Q: What does AM05 give for a neutral Zr vacancy in HfZrN2 in P-6m2 (48-atom cell)?
A: The density of states within about 0.4 eV of the Fermi level is 0.259 states/eV per atom.

Task: estimate the r2SCAN+rVV10 result for Ba8Bi5Te in I-4.
Answer: density of states within about 0.4 eV of the Fermi level 0.705 states/eV per atom

Q: What does HSE give for SrZn2Al6 in P4/mmm?
A: The density of states within about 0.4 eV of the Fermi level is 0.350 states/eV per atom.

Q: What does GGA-PBEsol give for Sn substituting for In in TiAl3-type Pd3In in I4/mmm (1 in 8) (remark: doubtful: the average over energy may be far from the value at the Fermi level itself, and can even change the other way)?
A: The density of states within about 0.4 eV of the Fermi level is 0.542 states/eV per atom.

Q: What does HSE give for Ta2Nb2Cr3 in P3m1?
A: The density of states within about 0.4 eV of the Fermi level is 0.579 states/eV per atom and the energy of mixing from Ta4Cr3 and Nb4Cr3 in the P6/mmm structure is 0.261 meV/atom.

Task: estimate the r2SCAN+SOC result for Lu substituting for Y in YZnGa2 in P4/mmm (1 in 8).
Answer: density of states within about 0.4 eV of the Fermi level 0.313 states/eV per atom

Q: What does HSE give for Sr3PtAl3Sn2 in P-62m?
A: The density of states within about 0.4 eV of the Fermi level is 0.368 states/eV per atom.

Task: estimate the HSE result for Cu_Rh in ScRh2CoC in P4/mmm (1 in every 12 substituted).
Answer: density of states within about 0.4 eV of the Fermi level 0.229 states/eV per atom

Q: What does HSE give for Ca3Pt4Ga4 in I-42m?
A: The density of states within about 0.4 eV of the Fermi level is 0.265 states/eV per atom.

Task: estimate the HSE result for neutral Au_i in AuCu2GaTe4 in I-42m (supercell of 32 atoms).
Answer: density of states within about 0.4 eV of the Fermi level 0.411 states/eV per atom

Task: estimate the GGA-PBEsol result for Sn_Ga in YCu3Ga2 in P6/mmm (1 in every 12 substituted).
Answer: density of states within about 0.4 eV of the Fermi level 0.464 states/eV per atom

Task: estimate the HSE result for Ag5In in R32.
Answer: density of states within about 0.4 eV of the Fermi level 0.226 states/eV per atom

Task: estimate the TM result for Ca2AuCu in P4/mmm.
Answer: density of states within about 0.4 eV of the Fermi level 0.644 states/eV per atom

Q: What does HSE give for neutral C_i in YbRhIn5 in P4/mmm (supercell of 28 atoms) (remark: doubtful)?
A: The density of states within about 0.4 eV of the Fermi level is 0.291 states/eV per atom.

Task: estimate the r²SCAN result for neutral Al_Mg (site 2 of 2) in Mg3Ag12Al in P4/mmm (supercell of 32 atoms).
Answer: density of states within about 0.4 eV of the Fermi level 0.297 states/eV per atom

Q: What does r²SCAN give for neutral V_S (site 4 of 6) in NbW3S6Te2 in Cm (supercell of 24 atoms)?
A: The density of states within about 0.4 eV of the Fermi level is 0.348 states/eV per atom.

Q: What does r²SCAN give for neutral P_Sn (3-fold site) in Sn3P4 in R-3m (supercell of 28 atoms)?
A: The density of states within about 0.4 eV of the Fermi level is 0.243 states/eV per atom.

Task: estimate the GGA-PBEsol result for Ti6WIr5 in Cmmm.
Answer: density of states within about 0.4 eV of the Fermi level 0.857 states/eV per atom, shear modulus (Hill average) 79.92 GPa, Young's modulus (Hill average) 216.0 GPa, Poisson's ratio (Hill average) 0.351, longitudinal speed of sound in a polycrystal 5.079 km/s and transverse speed of sound in a polycrystal 2.433 km/s

Q: What does BEEF-vdW give for V9Te8 in P1 (remark: doubtful: the cells may differ in a second way, such as a distortion that only some of them made, so their differences needn't come from the stated change)?
A: The density of states within about 0.4 eV of the Fermi level is 0.728 states/eV per atom.

Task: estimate the r2SCAN+D3(BJ)-ATM+SOC result for Zr13Re2Te12 in P1 (close pair).
Answer: density of states within about 0.4 eV of the Fermi level 0.569 states/eV per atom

Q: What does r²SCAN give for a neutral V-on-Mo antisite in V5Mo in P-3m1 (36-atom cell)?
A: The density of states within about 0.4 eV of the Fermi level is 1.398 states/eV per atom.

Task: estimate the r2SCAN+rVV10 result for neutral V_Pd (site 1 of 2) in Zr2Pd3Te10 in P-1 (supercell of 30 atoms).
Answer: density of states within about 0.4 eV of the Fermi level 0.424 states/eV per atom

Task: estimate the r²SCAN result for a neutral O vacancy in BaCuO2 in P3121 (36-atom cell).
Answer: density of states within about 0.4 eV of the Fermi level 0.512 states/eV per atom

Q: What does v2-sregTM give for Mo_Hf in Hf2Fe3Al in P6_3/mmc (1 in every 12 substituted)?
A: The density of states within about 0.4 eV of the Fermi level is 0.629 states/eV per atom, the spin polarisation near the Fermi level is 12.16 %, the net spin moment of the cell is 22.59 μB and the largest spin moment on one atom is 1.577 μB.